{"formula": "FeLaO₄", "sg": "#141", "xc": "r2SCAN+U", "me* [mₑ]": 2.30}